Crystal & Space group & System & Method & Remark & Calculated band-gap energy [eV] & experimental value \\
\hline
GaHg$_{2}$AgTe$_{4}$ & I$\bar{4}$2m & - & GW (G0W0@r2SCAN) & - & 0.48 & - \\
Cu2PbGeCl6 & R-3 & - & HSE & doubtful: the cell's symmetry or starting geometry may have kept it from a lower structure & 3.20 & - \\
NaLi3B2F10 & C2/m & - & DSH & - & 14.53 & - \\
HfZnCu$_{2}$S$_{2}$Te$_{2}$ & Fmm2 & at 4 GPa & HISS & - & 1.53 & - \\
CoFeCrSi & F$\bar{4}$3m & - & MS2 & doubtful & 0.00 & - \\
CoPSe (cobalt phosphoselenide) & P2$_{1}$3 & on the lattice of RhPSe & HSEsol+SOC & - & 1.54 & - \\
ordered AgInZrTe$_{0.5}$Se$_{2.5}$ & Pm & - & HSE12 & - & 1.05 & - \\
In$_{2}$S$_{2}$Te & I4$_{1}$md & - & DD-r2SCANH & - & 3.03 & - \\
Ag$_{3}$LiNa$_{2}$C$_{6}$ & R32 & +2.25% uniaxial strain along [11-20] & HSE & - & 3.05 & - \\
BiK$_{3}$F$_{6}$ & R3 & - & r2SCAN+D3(BJ) & - & 5.31 & - \\
ordered ZnGa$_{1.5}$Al$_{0.5}$O$_{4}$ & R$\bar{3}$m & -3% biaxial strain in the (0001) plane & HSE & - & 4.92 & - \\
MgCd3S4 & P-43m & -1.6% biaxial strain in the (001) plane & MN15-L & - & 2.29 & - \\
ScZn$_{2}$NO$_{2}$ & Cmc2$_{1}$ & on the lattice of Zn2GaNO2 & PBE0 & - & 4.51 & - \\
ordered Ti$_{0.5}$Hf$_{0.5}$Ir & P4/mmm & - & r²SCAN & - & 0.00 & - \\
Al$_{2}$RhRu$_{2}$Ta & P4mm & - & HSE & - & 0.00 & - \\
FeLiF$_{6}$ & R$\bar{3}$ & +3.6% shear strain between [0001] and [11-20] & GW (G0W0@r2SCAN) & - & 5.46 & - \\
Nb$_{2}$TaHfGe$_{2}$ & I4mm & - & HSE & - & 0.00 & - \\
Mg2SiO4 & Cmc21 & - & HSE12 & - & 7.32 & Mg2SiO4 (forsterite, Pnma): band gap 8.7 eV (300 K, normal-incidence specular reflectance) \\
AgTlTe & Pnma & - & HSE & - & 1.12 & - \\
InVO$_{4}$ (indium vanadate) & Cmcm & - & SOGGA11-X & - & 6.99 & - \\
ordered Sn$_{0.125}$Ge$_{0.25}$Si$_{0.625}$ & P$\bar{4}$2m & -1% uniaxial strain along [001] & r2SCAN0 & - & 1.32 & - \\
NbZnLaBaO$_{6}$ & P1 & - & RS-DDH & - & 5.21 & - \\
MoMg$_{2}$O$_{5}$ & Cmcm & - & HSEsol & - & 3.24 & - \\
ordered Hf$_{0.5}$Zr$_{0.5}$O$_{2}$ & I$\bar{4}$m2 & at 10 GPa & LDA & - & 3.97 & - \\